{"compound": "Cd4H5F3", "space_group": "#215", "method": "PBE+D3", "remark": "doubtful: it includes the strain energy of another functional's geometry", "energy of mixing from CdF2 and CdH2 in the Fm-3m structure [meV/atom]": -13.72}
{"compound": "Cd2H3F", "space_group": "#224", "method": "PBE+D3", "remark": "doubtful: it includes the strain energy of another functional's geometry", "energy of mixing from CdF2 and CdH2 in the Fm-3m structure [meV/atom]": -6.210}